Computed values

PBEsol run on GeSi3C3Sn in P3m1, (0001) in-plane biaxial strain of +3% finished: cell volume per atom = 14.5 Å3/atom
optB88-vdW run on Ti2Ta3Nb3C4 in P3m1, -1.5% [0001] uniaxial strain finished: cell volume per atom = 13.7 Å3/atom
GFN1-xTB (tight binding) run on ordered Sn0.0625Si0.4375Ge0.5 in P-4m2, at a pressure of 4 GPa finished: cell volume per atom = 22.6 Å3/atom
MACE-MPA-0+D3(BJ) (machine-learned potential) run on YSc2InN4 in I-4m2 finished: cell volume per atom = 12.4 Å3/atom
PBE+D3(BJ) run on Mg2SSe in P-4m2 finished: cell volume per atom = 24.0 Å3/atom
PET-OMAD-S (machine-learned potential) run on Ca3SnS in Pm-3m finished: cell volume per atom = 28.9 Å3/atom
PET-MAD-S 1.6+D3(BJ) (machine-learned potential) run on SiGeN2O in Cc, -2% [100] uniaxial strain finished: cell volume per atom = 12.4 Å3/atom
PBEsol run on ordered Co2Ge0.5Si0.5 in Pmc21 finished: cell volume per atom = 10.7 Å3/atom